Ge<sub>6</sub>O<sub>8</sub>Si [P6<sub>3</sub>mc, hexagonal] by SevenNet-l3i5 (machine-learned potential) -> minimum optical phonon frequency ω<sub>min</sub> at the Γ point (imaginary modes negative) -148.3 cm^-1
Mo<sub>2</sub>SSe<sub>3</sub>, atomically thin sheet by SevenNet-0 (machine-learned potential) -> minimum optical phonon frequency ω<sub>min</sub> at the Γ point (imaginary modes negative) 75.62 cm^-1
O<sub>6</sub>TeW [P4/mmm, tetragonal] by PET-OMat-S (machine-learned potential) -> minimum optical phonon frequency ω<sub>min</sub> at the Γ point (imaginary modes negative) 53.19 cm^-1
BaO<sub>2</sub>STi [P4/mmm, tetragonal] by MACE-MPA-0 (machine-learned potential) -> minimum optical phonon frequency ω<sub>min</sub> at the Γ point (imaginary modes negative) -364.5 cm^-1
GeHfS<sub>8</sub>SiSn [P2, monoclinic] by MACE-MPA-0 (machine-learned potential) -> minimum optical phonon frequency ω<sub>min</sub> at the Γ point (imaginary modes negative) 21.23 cm^-1
HgMgSe<sub>4</sub>Zn<sub>2</sub> [Pmm2, orthorhombic] by DFT-PBE -> minimum optical phonon frequency ω<sub>min</sub> at the Γ point (imaginary modes negative) 28.25 cm^-1
BiK<sub>2</sub>NbO<sub>6</sub> [P4/mmm, tetragonal] by PET-OMat-S (machine-learned potential) -> minimum optical phonon frequency ω<sub>min</sub> at the Γ point (imaginary modes negative) -279.6 cm^-1
C<sub>3</sub>Si<sub>2</sub>Sn [Imm2, orthorhombic] by DFT-PBEsol -> minimum optical phonon frequency ω<sub>min</sub> at the Γ point (imaginary modes negative) 192.3 cm^-1
Ba<sub>2</sub>La<sub>2</sub>MnO<sub>6</sub> [I4/mmm, tetragonal] by PET-OMat-S (machine-learned potential) -> minimum optical phonon frequency ω<sub>min</sub> at the Γ point (imaginary modes negative) 56.50 cm^-1
Hf<sub>2</sub>MoO<sub>8</sub>Ti [Cm, monoclinic] by CHGNet 0.3.0 (machine-learned potential) -> minimum optical phonon frequency ω<sub>min</sub> at the Γ point (imaginary modes negative) -47.77 cm^-1
ordered In0.6Ga0.2Al0.2N [Cm, #8] by MACE-MPA-0 (machine-learned potential) -> minimum optical phonon frequency ω<sub>min</sub> at the Γ point (imaginary modes negative) 83.82 cm^-1
Bi<sub>2</sub>GeTe<sub>4</sub> [I-4m2, tetragonal] by PET-MAD-S 1.6 (machine-learned potential) -> minimum optical phonon frequency ω<sub>min</sub> at the Γ point (imaginary modes negative) -102.8 cm^-1
Cr2Nb4C3 [P-3m1] by PET-OMat-S (machine-learned potential) -> minimum optical phonon frequency ω<sub>min</sub> at the Γ point (imaginary modes negative) 51.66 cm^-1
GaN<sub>7</sub>Sc<sub>6</sub> [C2/m, monoclinic] by DFT-PBEsol -> minimum optical phonon frequency ω<sub>min</sub> at the Γ point (imaginary modes negative) 106.0 cm^-1
N<sub>3</sub>Ru<sub>2</sub>W [P-6m2, hexagonal] by PET-OMat-S (machine-learned potential) -> minimum optical phonon frequency ω<sub>min</sub> at the Γ point (imaginary modes negative) -159.7 cm^-1
BN [P-6m2, hexagonal] by optB88-vdW -> minimum optical phonon frequency ω<sub>min</sub> at the Γ point (imaginary modes negative) 51.06 cm^-1
GeSi<sub>3</sub> [C2, monoclinic], -4.5% (001) biaxial strain, out-of-plane dimension fixed by DFT-PBEsol -> minimum optical phonon frequency ω<sub>min</sub> at the Γ point (imaginary modes negative) 64.11 cm^-1
lithium formate monohydrate (LiCH<sub>3</sub>O<sub>3</sub>), -0.5% equibiaxial strain in (001) by PBE+D3(BJ) -> minimum optical phonon frequency ω<sub>min</sub> at the Γ point (imaginary modes negative) 50.65 cm^-1
C<sub>2</sub>SiTi [P6<sub>3</sub>mc, hexagonal] by DFT-r2SCAN -> minimum optical phonon frequency ω<sub>min</sub> at the Γ point (imaginary modes negative) 106.4 cm^-1
CdMgNa<sub>2</sub> [P6<sub>3</sub>/mmc, hexagonal], under uniaxial strain of +4.5% in the [1-100] direction by MACE-MPA-0 (machine-learned potential) -> minimum optical phonon frequency ω<sub>min</sub> at the Γ point (imaginary modes negative) 39.07 cm^-1
AlAs<sub>3</sub>BGa [P3m1, trigonal], +0.8% equibiaxial strain in (0001) by SevenNet-0 (machine-learned potential) -> minimum optical phonon frequency ω<sub>min</sub> at the Γ point (imaginary modes negative) 60.62 cm^-1
ScTiTaO6 [P42nm] by DFT-PBE -> minimum optical phonon frequency ω<sub>min</sub> at the Γ point (imaginary modes negative) -33.11 cm^-1, ε<sub>∞</sub> (isotropic average) 6.128, polarization-averaged long-wavelength refractive index 2.475, refractive index difference n<sub>e</sub> − n<sub>o</sub> 0.149
graphite (C) [P63/mmc], +3% biaxial strain in the (0001) plane by rVV10 (remark: doubtful) -> minimum optical phonon frequency ω<sub>min</sub> at the Γ point (imaginary modes negative) -47.38 cm^-1
AsInNSb [P3m1, trigonal], fixed InGaNAs cell by DFT-r2SCAN -> minimum optical phonon frequency ω<sub>min</sub> at the Γ point (imaginary modes negative) 48.30 cm^-1